Computed values

Task: estimate the r²SCAN result for CaAcPH2 [Cmcm].
Answer: r2SCAN gap without the coupling 0.99 eV

Task: estimate the r²SCAN result for LaCuAu [P-6m2].
Answer: quadrupole coupling size (Cu) 36.6 MHz and highest NQR line (Cu) 18.3 MHz

Q: What does r²SCAN give for Ca3In [P6_3/mmc]?
A: The colour CIELAB (L*) is 80, the colour CIELAB (a*) is -3, the colour CIELAB (b*) is 8 and the colour CIELAB (C*) is 9.

Q: What does r²SCAN give for NH4Ho(SO4)2·H2O [P2_1/c]?
A: The distance to the next valence band is 0.00 eV.

Task: estimate the r²SCAN result for CaSc2Zr3N6 [C2/m].
Answer: interband ε2 (0.5 eV) 12, interband ε2 (0.75 eV) 4.6, interband ε2 (1 eV) 2.7, interband ε2 (1.25 eV) 1.3, interband ε2 (1.5 eV) 0.75 and interband ε2 (2 eV) 0.40

Q: What does r²SCAN give for La2OSeF2 [R-3m]?
A: The distance to the next valence band is 0.00 eV.

Task: estimate the r²SCAN result for the 119Sn Mössbauer parameters of Ag4SnF10 [I4/m].
Answer: isomer shift against CaSnO3 or SnO2 (Sn) -0.31 mm/s, quadrupole splitting (Sn) 0.01 mm/s, field gradient Vzz (Sn) -0.148 ×10²¹ V/m² and field gradient's asymmetry (Sn) 0.00

Q: What does r²SCAN give for Ba3AgRu2O9 [P-3m1] (remark: elastically unstable)?
A: The density is 6.84 g/cm³.

Task: estimate the r²SCAN result for Sc3Hf4NbN8 [R-3m].
Answer: electrons per atom (filled shells, Sc 3d) 1.6, band centre from the Fermi level (filled shells, Sc 3d) -4.25 eV, electrons per atom (filled shells, Hf 5d) 2.3, band centre from the Fermi level (filled shells, Hf 5d) -4.99 eV, electrons per atom (filled shells, Nb 4d) 3.6 and band centre from the Fermi level (filled shells, Nb 4d) -3.55 eV

Task: estimate the r2SCAN+U result for Fe2(CO3)3 [R3].
Answer: volume 11.9 Å³ per atom

Task: estimate the r2SCAN+rVV10 shifted to the HSE06 gap result for K2PmDySe4 [P2/m] (remark: 4f levels left out).
Answer: calculated onset above band gap 0.67 eV, onset of direct absorption at 10 per μm 3.46 eV, direct absorption at 589 nm 0.00 per μm and efficiency of an ideal solar cell 0.5 μm thick by direct absorption 2.3 %

Q: What does r²SCAN give for FrRbSnO3 [C2/c]?
A: The hole mass (along c) is 0.74 m_e and the hole mass (along b) is 34 m_e.